Calculated properties

F6 Ge1 Na1 Rb1 [P312]
functional: PBE0
calculated bandgap: 9.2 eV

Br2 Ga1 I1 [C2/m]
functional: r²SCAN+D3(BJ)
volume per atom: 30 Å³/atom

Ta2W3Co4 [P-3m1], on the lattice of Ta2W3Mo4
functional: BEEF-vdW
net magnetization: 0.8 μB/atom

D022 Pd$_{3}$In, under +3.6% shear between [100] and [001]
functional: GGA-PBEsol
reflectance at 589 nm: 62.98 %
index of refraction n for 589 nm light: 2.431
extinction coefficient at 589 nm: 3.807
extinction coefficient at 193 nm: 1.451

Ge1 H4 I3 N1 [R3]
functional: SevenNet-0+D3(BJ) (machine-learned potential)
remark: doubtful: it relaxed to a cell whose proportions differ from the given one's by over 8%
formation energy per atom: -0.6 eV/atom

Co7 Ru1 Ta4 [P2/m], +2.4% isotropic strain within the (001) plane
functional: GGA-PBEsol
remark: doubtful
strain energy: 17.23 meV/atom

Lu2Cu2SrPbS6 [Amm2], -1.5% uniaxial strain along [100]
functional: r²SCAN
remark: doubtful
harmonic average of the effective mass of holes over crystal directions: 1.379 m₀

ordered Ga$_{0.5}$Al$_{0.5}$Bi [Pmm2], -3% isotropic strain within the (001) plane
functional: GGA-PBEsol
average in-plane normal stress (+ tensile, − compressive): -1.970 GPa

C$_{4}$H$_{4}$GaI$_{3}$N$_{2}$ [P$\bar{1}$]
functional: r²SCAN+D3(BJ)
electron effective mass m*: 5.00 m₀

Al2 B1 In2 P5 [Cm], -1.2% isotropic strain within the (010) plane
functional: GFN1-xTB (tight binding)
volume per atom: 21 Å³/atom

zinc-blende beryllium selenide
functional: r²SCAN
volume per atom: 17 Å³/atom

ordered Ta$_{0.5}$Nb$_{0.5}$B$_{2}$ [Cmmm]
functional: GGA-PBEsol
compression modulus: 311 GPa

Cd1 Ir1 Li2 [I4/mmm]
functional: LAK
remark: doubtful
electronic density of states near the Fermi level (within about 0.2 eV): 0.353 states/eV per atom
⟨v$_{F}$⟩: 6.072 10⁵ m/s

Ga2 Ru1 Ti6 [P$\bar{6}$2m]
functional: GGA-PBEsol
volume per atom: 16 Å³/atom

Ba2 Cu3 Ga4 Pd1 [P$\bar{4}$m2]
functional: GGA-PBEsol
compression modulus: 60 GPa

N5 O1 V6 [I4/mmm], with the lattice vectors of Nb$_{6}$ON$_{5}$
functional: r²SCAN
mean NN distance: 2.098 angstrom
average distance from the V site to its 4 nearest neighbors: 2.120 angstrom

Mo1 Se6 W2 [P$\bar{6}$m2], at 2 gigapascals
functional: LDA (VWN)
calculated min. direct gap: 1.325 eV

Al5P3As2 [C2]
functional: r²SCAN+D3(BJ)
remark: doubtful: it includes the strain energy of another functional's geometry
formation energy per atom: -0.7 eV/atom

Fe1 V6 W1 [Amm2], -0.5% isotropic strain within the (001) plane
functional: HSE
volume per atom: 13 Å³/atom

La2 Mg4 Nd1 Pd4 [Immm]
functional: GGA-PBEsol
net magnetization: 0.3 μB/atom

Co4 Fe3 Ga1 [P4/mmm]
functional: mBEEF
electronic density of states near the Fermi level (within about 0.2 eV): 0.213 states/eV per atom
spin polarization P close to the Fermi level: 51.95 %
maximum site-projected spin moment: 2.948 Bohr magnetons

MnAl (manganese aluminum) [Pm$\bar{3}$m], uniaxially strained by -1.5% along [111]
functional: HSE
calculated bandgap: 0.0 eV

KBaHgSb [P4/nmm]
functional: N12-SX
median optical transition energy E$_{med}$: 2.381 eV

Cs3RbIr2Cl2Br10 [Pmm2], at 4 GPa
functional: r²SCAN
electronic density of states near the Fermi level (within about 0.4 eV): 0.531 states/eV per atom
maximum site-projected spin moment: 0.569 Bohr magnetons